Task: estimate the DFT-HSE06 result for Na2NbO6Ta [P4/m] (remark: doubtful: it includes the strain energy of another functional's geometry).
Answer: energy of mixing from NaNbO3 and NaTaO3 in the P4/mbm structure 0.338 meV/atom